First-principles data

ωB97X-D3(BJ) run on gas-phase oxidative addition Ru(CH3)Cp(CO) + H2O → RuH(CH3)Cp(OH)(CO) finished: Hirshfeld stockholder charge of the first reactant's ruthenium atom = 0.32 e, R_O–H (reacting bond in reactant 2) = 0.96 angstrom, MBO of the reacting O–H bond in reactant 2 = 1.00, Hirshfeld charge on O in the second reactant = -0.33 e
ωB97X-D3(BJ) run on gas-phase reaction Ru(TMM)(CO)2 + SiHCl3 → RuH(SiCl3)(TMM)(CO)2, tmm: trimethylenemethane finished: Hirshfeld stockholder charge of the first reactant's ruthenium atom = 0.34 e, R_Si–H (reacting bond in reactant 2) = 1.47 angstrom, MBO of the reacting Si–H bond in reactant 2 = 0.94, Hirshfeld charge on Si in the second reactant = 0.35 e
ωB97X-D3(BJ) run on gas-phase HF activation by Ru(CO)3 through oxidative addition to yield RuHF(CO)3 finished: Hirshfeld stockholder charge of the first reactant's ruthenium atom = 0.20 e, R_F–H (reacting bond in reactant 2) = 0.93 angstrom, MBO of the reacting F–H bond in reactant 2 = 0.97, Hirshfeld charge on F in the second reactant = -0.22 e